DFT results

We ran DD-r2SCAN on sulfur replacing nitrogen next to titanium replacing aluminum in wurtzite AlN (most favourable atomic arrangement for each defect charge) (remark: the pair may not be bound; not checked against measurements) and found that its relaxation volume of the defect with charge +2, electron chemical potential at the VBM is 14.6 Å³, its relaxation volume ΔV_rel of the +2 charge state, Fermi energy at the conduction band edge is 28.6 Å³, its formation energy shift per percent of tensile biaxial (001) strain, q = +2, at E_F = E_V is -194 meV/% and its strain sensitivity of the charged-state formation energy at the VBM, q = +2, uniaxial tensile stress along [100], signed per unit tensile strain is -69 meV/%. When aluminum replacing silicon next to fluorine replacing carbon in 4H-SiC [P6₃mc] (most favourable atomic arrangement for each defect charge) is calculated with hybrid DFT (HSE06) (remark: not checked against measurements), the relaxation volume of the defect with charge +2, electron chemical potential at the VBM is 6.5 Å³, the relaxation volume ΔV_rel of the +2 charge state, Fermi energy at the conduction band edge is 7.3 Å³, the formation energy shift per percent of tensile biaxial (001) strain, q = +2, at E_F = E_V is -216 meV/%, the lowest slope of formation energy vs. tensile strain among defect orientations, uniaxial stress along [100], charge +2, Fermi level at the valence band maximum is -110 meV/% and the max. dE_f/dε over orientations (uniaxial stress ∥ [100], tensile ε > 0, q = +2, E_F = E_VBM) is -63 meV/%. We ran hybrid DFT (HSE06) on Si on Hf's site next to Y on Hf's site in monoclinic HfO2 [P21/c] (in its lowest form at each charge) (remark: not checked against measurements) and found that its relaxation volume of the defect with charge -1, electron chemical potential at the VBM is 9.9 Å³, its relaxation volume ΔV_rel of the -1 charge state, Fermi energy at the conduction band edge is 9.8 Å³, its formation energy shift per percent of tensile biaxial (001) strain, q = -1, at E_F = E_V is -30 meV/% and its strain sensitivity of the charged-state formation energy at the VBM, q = -1, uniaxial tensile stress along [100], signed per unit tensile strain is -52 meV/%. When Nb on Zr's site next to interstitial O in monoclinic ZrO2 [P21/c] (in its lowest form at each charge) is calculated with DFT (r2SCAN) (remark: not checked against measurements), the relaxation volume of the defect with charge -2, electron chemical potential at the VBM is 1.6 Å³ and the relaxation volume ΔV_rel of the -2 charge state, Fermi energy at the conduction band edge is 1.4 Å³.